Computed values

compound; space group; case; functional; remark; result
L12 FePd3; Pm-3m, No. 221; -; r2SCAN; -; mean atomic volume 14.4 Å³ per atom
Po1 Sn1; Fm-3m, No. 225; -; HSE06; -; calculated E_g 0.00 eV
Ca2SiO3(CN2); P-62m; -; PBE0; -; mean atomic volume 14.0 Å³ per atom
ZnSi2S; R3m; (01-12) surface; r²SCAN+rVV10; may be polar; surface energy σ 1.23 J m-2
Hf1 S2 Sn1; P63/mmc, No. 194; -; r²SCAN+rVV10; -; "elastic shear modulus 25 GPa; Young's modulus 66 GPa"
As4 Ga2 Ge1 Zn1; I-42m, No. 121; -; r2SCAN; -; "elastic shear modulus 46 GPa; Young's modulus 113 GPa"
Hg1 O5 Si2; P-1, No. 2; -; r²SCAN0; -; static dielectric constant ε_0 4.5
B6 Ir1 Os2; Pmmn, No. 59; -; r2SCAN; -; bulk modulus K 313 GPa